First-principles data

Mg2Au9Ag in P4/mmm, neutral Ag vacancy, 48-atom cell | DFT-LDA | density of states within about 0.4 eV of the Fermi level: 0.292 states/eV per atom
Ta2Cr2O11 in R-3m, S_O center (site 3 of 3), substituted fraction x = 1/22 | r²SCAN+rVV10 | substitution energy: 2.32 eV
InMnF3(100) surface in Ama2, thickness t = 4.1 Å | HSE06 hybrid DFT (remark: not the ground state) | mean distance to the nearest neighbour: 2.023 Å | distance between the film's outermost nuclei: 2.414 Å | shortest distance between two atoms: 1.957 Å
Nb2Co3Cu in R-3m, neutral Co_Nb center, 24-atom supercell, referenced to the pure elements | DFT (PBEsol) | defect formation energy: 0.57 eV
OsO2Cl2 in I4/mmm | DFT-LDA | net moment: 0.00 μB/atom
Mg2Sn3O8 in C2/m | r2SCAN meta-GGA | energy of formation: -2.16 eV/atom
Ni2Si in Pmmn | HSE03 | density of states within about 0.4 eV of the Fermi level: 0.267 states/eV per atom
MgLa2Al(110) surface in Fm-3m, thickness t = 13.5 Å | r2SCAN meta-GGA | mean distance to the nearest neighbour: 3.312 Å | distance between the film's outermost nuclei: 11.16 Å | shortest distance between two atoms: 3.268 Å
HfMoN in P4/nmm, Zr substituting for Hf, 25% Zr | r2SCAN meta-GGA | density of states within about 0.4 eV of the Fermi level: 0.377 states/eV per atom
full-Heusler HfNi2Sn, Ta_Hf center, substituted fraction x = 1/8 | r²SCAN+SOC (remark: doubtful) | substitution energy: 1.08 eV
Cs2PdTe2 in Pbam | HSE06 hybrid DFT | volume: 38.6 Å³/atom
TiCu2(010) surface in Cmcm, thickness t = 11.3 Å | DFT (PBEsol) | surface energy: 1.88 J/m2
YHOS in P21/m, Zr_Y center, substituted fraction x = 1/8 | HSE06 hybrid DFT | theoretical widest gap near the Fermi level: 2.431 eV | theoretical gap between filled and empty levels: 1.026 eV | net spin moment of the cell: 1 μB | largest spin moment on one atom: 0.488 μB
InSbTe2 in R3m, (11-20) surface, 10.7 Å film | vdW-DF-cx (remark: doubtful: the gap is so narrow that the bands may be crossed or inverted) | theoretical smallest direct gap: 0.250 eV
ZrSn2Se6 in P-3m1 | r²SCAN+D3(BJ) | lattice constant a: 3.812 Å | lattice constant c: 18.66 Å
Ga2Si2O7 in C2/m, In_Ga center, substituted fraction x = 1/8 | DFT (PBEsol) | theoretical widest gap near the Fermi level: 3.487 eV | theoretical gap between filled and empty levels: 3.487 eV